Calculated properties

[HSE06 hybrid DFT] Ba2O2Te (C2/m): conduction-band effective mass = 0.43 m_e
[PET-OMAD-S (machine-learned potential)] gallium(III) antimonide (GaSb), applied [001]–[110] shear of +2.4%: strain energy = 1.786 meV per atom, τ = 0.835 GPa
[DFT-LDA] AgAl2O3I (Cm): DOS within ~0.2 eV of E_F = 0.080 states/eV per atom
[HSE06+D3(BJ)] GeSbSe3 (R-3, no. 148): theoretical direct band gap = 0.366 eV
[DFT-LDA] PtS6Zr2 (P-3m1, no. 164): directionally averaged hole effective mass (harmonic mean) = 1.055 m_e
[DFT (PBEsol)] Zr3Ti6CN2 (C2/m), +0.8% biaxial strain in the (001) plane (remark: without LO-TO splitting): highest-frequency Γ mode without LO–TO splitting = 669 cm⁻¹
[HSE12] AlNbO6Pb2 (Pmm2, no. 25): theoretical E_g = 3.3 eV
[SevenNet-0 (machine-learned potential)] GeO8Ti2Zr (Pmmm, no. 47): average volume per atom = 11 Å³ per atom
[DFT (PBEsol)] GaAl2AsN2 (P3m1): formation energy per atom = -0.7 eV/atom
[PBEsol+SOC] CsTe2V (C2/c, no. 15): DOS within ~0.2 eV of E_F = 0.822 states/eV per atom, largest single-site spin moment (m_max) = 1.977 μB, maximum magnitude of the site-projected orbital moment = 0.012 μB
[DFT (PBEsol)] FeIr5 (Cmmm, no. 65), +2.4% strain applied along the [100] axis: net magnetic moment μ = 0.0 μB/atom
[optB88-vdW] Ga3AlB3N7 (R3m), at 4 GPa: theoretical direct band gap = 3.601 eV